First-principles data

- ferroelectric orthorhombic hafnia, complex formed by a Zr-for-Hf substitution and a Si-for-Hf substitution, charge -1, C1 symmetry, local vibrational mode: the only one, mainly a stretch of O-Si: PBEsol at r²SCAN's lattice (remark: its lab check passed, but had no case like this; may lie within the host's longitudinal optical band) wave number within the harmonic approximation 774 cm-1
- calcium and niobium co-doped GaN, rocksalt phase, at 16.7% and 8.33% of the cation sites, respectively, stress-free, one quasi-random Ga36Ca8Nb4N48 cell: LDA (remark: the same calculation in r2SCAN+rVV10 missed its lab check) relative energy with respect to the wurtzite phase 438.7 meV per formula unit
- gaseous BMe3(SMe2), name: (dimethyl sulfide)trimethylboron: binary-encounter-Bethe (BEB) theory on Hartree-Fock orbitals with an ωB97M-V threshold (remark: not checked against measurements) electron-impact ionization rate constant (Maxwellian EEDF, T_e = 2 eV) 4.3e-16 m³/s, electron-impact ionization rate constant (Maxwellian EEDF, T_e = 3 eV) 3.7e-15 m³/s, electron-impact ionization rate constant (Maxwellian EEDF, T_e = 5 eV) 2.5e-14 m³/s, electron-impact ionization rate constant (Maxwellian EEDF, T_e = 10 eV) 1.4e-13 m³/s
- reaction Rh(EtCp)(cod)* → Rh(EtCp)* + cod* on Rh(211) precovered with 7.9 NH per nm², 1.78 nm² cell, cod: 1,5-cyclooctadiene: optB88-vdW//rev-vdW-DF2 (remark: the same calculation in rev-vdW-DF2 missed its lab check on clean surfaces' barriers; DFT didn't follow the whole path) E_TS − E_IS, with the adsorbed reactant as initial state 1.72 eV, transition-state energy relative to the gas-phase reactant 0.56 eV
- free-standing defect-free H-phase MoS2 monolayer with one Cr adatom, at 6% biaxial tensile strain: HSE06+rVV10 on r²SCAN+rVV10 geometries (remark: the same calculation in r2SCAN+rVV10 missed its lab check) −ΔE_ads at the most stable site, relative to the free atom 2.30 eV, saddle-point energy for permeation relative to the free atom -1.17 eV
- amorphous In-Zn-O with In:Zn = 1:3, O atom (bonded to 1 In and 3 Zn; 2.61 Å from the defect) at interstitial H (charge -1; as H on metal; nearest metals Zn at 1.6 Å, Zn at 2.4 Å, Zn at 2.4 Å, Zn at 2.7 Å and Zn at 3.2 Å): LAK on r²SCAN geometries (remark: such values missed their lab check; a learned potential made the glass; usually not the lowest form at this charge; includes a lasting rearrangement of the glass; the sign means little, as η is near 1) nuclear quadrupole coupling constant C_Q of ¹⁷O -1.71 MHz
- Ge(111) with a full layer of H, one on each top Ge atom, etch step (*Ge)SiI3 + I(g) → *Ge• + SiI4(g) (I• breaking the last Si-Ge back bond, from the Si side), 1.25 nm² cell: RPBE//r²SCAN+rVV10 (remark: r2SCAN+rVV10 missed its lab check on barriers; a barrierless path may exist; semilocal DFT tends to lower or remove radicals' barriers; without the halogen atom's spin-orbit coupling) E_TS relative to the separated reactants 0.38 eV
- amorphous mixed oxide of indium, gallium and zinc in the atomic proportions 2:3:1, O atom (bonded to 1 In, 1 Ga and 2 Zn at 1.87 to 2.19 Å), defect-free, quenched sample 3: HSE06 on r²SCAN geometries (remark: such values missed their lab check; a learned potential made the glass) nuclear quadrupole coupling constant C_Q of ¹⁷O 2.59 MHz
- *(CH3)2NNH2 → *CH3N(CH2)NH2 + *H on Mo(110) predosed with iodine to 5.3 atoms nm⁻², 1.12 nm² cell: harmonic transition-state theory on rev-vdW-DF2 (remark: this method missed its lab check on clean surfaces' barriers; the barrier may be too high, as the path starts above the reactants' lowest state; may be too fast, as any rise to the separated fragments isn't counted) lg(k_fwd/s⁻¹) at 200 °C 4.2, lg(k_fwd/s⁻¹) at 300 °C 5.5, lg(k_fwd/s⁻¹) at 400 °C 6.5
- wurtzite-structured Al0.86Sc0.14N(0001) thin film with tungsten-terminated WN(0001) top and bottom electrodes shorted together, 8 cation planes thick, ordered alloy with zigzag chains of the rarer cation, NiAs-type WN strained to fit the film, abrupt single-domain model, at the interface that the polarization points away from: r²SCAN+rVV10 (remark: not checked against measurements) number of contacts per unit area between film Sc and electrode W atoms 6.6 per nm², d_min(Sc_film–W_electrode) 2.90 angstrom, average Sc(film)–W(electrode) contact distance 3.16 angstrom
- gaseous RhCp(NCMe)⁺, doublet, rearranged, cation of: (acetonitrile)(cyclopentadienyl)rhodium: ωB97X-D3(BJ) vibrational zero-point energy 3.597 eV
- bare non-crystalline Al2O3, one impact of a neutral 35 eV Ar atom, incident along the normal, aimed at a point 0.1 Å from the highest Al atom, on a line that passes 0.10 Å from Al 0.5 Å below the top and 1.69 Å from O at the top, slab at 0 K, depths below the host's highest atom, negative above it: r²SCAN molecular dynamics (remark: one trajectory, not a mean; a learned potential made the glass) projectile KE after 1 fs 35.03 eV, projectile KE after 6 fs 35.03 eV, projectile KE after 11 fs 34.78 eV, projectile KE after 16 fs 32.47 eV, projectile KE after 22.3 fs 10.44 eV, projectile KE after 46.6 fs 1.22 eV